Formula & Space group & Case & Theory & Density of states within about 0.4 eV of the Fermi level [states/eV per atom] \\
\hline
Cu6ZnGa & #187 & - & BEEF-vdW & 0.290 \\
ZrCuGe & #129 & Ni substituting for Cu (Ni_Cu), sublattice concentration 1/8 & r²SCAN+rVV10 & 0.385 \\
TaSi2C3 & Cm & neutral C-on-Si antisite (site 4 of 4), 36-atom cell & DFT-PBEsol & 0.254 \\
BaRh2Sb & #166 & Pb substituting for Sb (Pb_Sb), sublattice concentration 1/8 & HSEsol & 0.256 \\